First-principles data

compound, case, method, remark, result
unimolecular gas-phase decomposition of In(CF3)2 to In(CF3) + CF3, -, B2GP-PLYP-D3(BJ)//ωB97X-D3(BJ), not checked against measurements, ΔE_diss(0 K) 0.74 eV
gaseous N2O, name: nitrous oxide, ωB97X-D3(BJ), -, N–N distance 1.116 angstrom; r(N–O) 1.181 angstrom; N-N-O angle 180 degrees
unsupported 8-cation-layer ZrO2 (011) slab cleaved from the centrosymmetric orthorhombic Pbcn phase, "indexed with a = 5.0 Å, b = 5.6 Å, c = 5.2 Å, coverage of 3 H2O per 38 Å² on each surface", r2SCAN on r2SCAN+rVV10 geometries, the same calculation in r2SCAN+rVV10 missed its lab check; the Pbcn crystal isn't quite a minimum, "surface energy γ (mean of both faces, relative to the crystal and free H2O at 0 K) -0.18 J m-2"
"chlorinated monoclinic HfO2(-111), with 9.2 Cl per nm²", "reaction Hf(THF)2* + 4 Cl* → Hf vacancy + HfCl4(THF)2(g) at a top Hf atom (originally bonded to 4 O and 3 Cl), 1.31 nm² cell", rev-vdW-DF2//r2SCAN+rVV10, not checked against measurements; a state may be metastable; crowded by its periodic images; includes the strain of a crowded layer; may include a rearrangement of the surface, etch product desorption energy 1.53 eV
amorphous In-Ga-Zn oxide (In:Ga:Zn = 1:4:1), "O atom (bonded to 1 In, 1 Ga and 2 Zn; 2.62 Å from the defect) at interstitial H (charge -1; as H on metal; nearest metals Ga at 1.6 Å, Zn at 2.5 Å, Ga at 2.7 Å, In at 2.9 Å and In at 3.3 Å)", HSE06 on r2SCAN geometries, such values missed their lab check; a learned potential made the glass; usually not the lowest form at this charge, ¹⁷O quadrupole coupling C_Q (eQV_zz/h) -3.38 MHz
organosilicate glass (SiCOH) with 25% of its bridges as Si-CH2-Si (Si32C16O48H32 model), "one CH4 molecule, TS, bottleneck of a single cell, ring of 8 Si + 3 C + 5 O, center 1.76 Å from nearest unperturbed host atom, min. contact H–H 1.90 Å", r2SCAN+rVV10, the glass is a bond-switching model, "ω_harm of the guest (highest mode, fixed host) 3290 cm^-1; 2nd highest guest harmonic frequency in the frozen-host approximation 3160 cm^-1; 3rd highest harmonic frequency from the guest-only partial Hessian 3130 cm^-1; harmonic wavenumber ν̃ of the 4th highest guest mode in a rigid glass matrix 3020 cm^-1; harmonic wavenumber ν̃ of the 5th highest guest mode in a rigid glass matrix 1550 cm^-1; harmonic wavenumber ν̃ of the 6th highest guest mode in a rigid glass matrix 1550 cm^-1"
low-density amorphous InGaZnO4 (4.75 g/cm³), "In atom (bonded to 5 O; to 6 O without the defect; 2.64 Å from the defect) at an O vacancy (charge 0; the missing O was bonded to 2 In, 1 Ga and 1 Zn; nearest metals Ga at 2.0 Å, Zn at 2.5 Å, In at 2.6 Å, In at 2.9 Å and Zn at 3.3 Å)", r2SCAN, "such values missed their lab check, which had only other elements; a learned potential made the glass", QCC C_Q for In-115 268 MHz; η (EFG) 0.21
amorphous In-Ga-Zn-O (In:Ga:Zn = 4:1:1), "O atom (bonded to 3 In and 1 Zn; 2.79 Å from the defect) at interstitial H (charge -1; as H on metal; nearest metals Zn at 1.6 Å, In at 1.8 Å, In at 3.0 Å, Ga at 3.2 Å and In at 3.2 Å)", HSE06 on r2SCAN geometries, such values missed their lab check; a learned potential made the glass; usually not the lowest form at this charge, ¹⁷O quadrupole coupling C_Q (eQV_zz/h) 2.08 MHz